DFT results

With DFT-r2SCAN, we obtain for interstitial In in monoclinic InGaZnO4 (P2/m, monoclinic) (Ga and Zn ordered in rows, charge +3, on the In site with 6 O at 2.17 to 2.23 Å) a Bader charge of Zn (mean over 2 atoms 1.2 Å from the defect's centre) of 1.23 e, a Bader charge of O (mean over 2 atoms 2.1 Å from the defect's centre) of -1.27 e, a Bader charge of O (mean over 2 atoms 2.3 Å from the defect's centre) of -1.26 e, a Bader charge of O (mean over 2 atoms 2.4 Å from the defect's centre) of -1.27 e, a Bader charge of O (mean over 2 atoms 3.2 Å from the defect's centre) of -1.32 e and a Bader charge of In (mean over 2 atoms 3.7 Å from the defect's centre) of 1.89 e.
With DFT-r2SCAN, we obtain for As at the O position in wurtzite ZnO (P63mc, hexagonal) (charge -1) a Bader charge of Zn (mean over 4 atoms 2.3 Å from the defect's centre) of 1.04 e, a Bader charge of Zn (one atom 3.1 Å from the defect's centre) of 1.28 e and a Bader charge of O (mean over 10 atoms 3.4 Å from the defect's centre) of -1.27 e.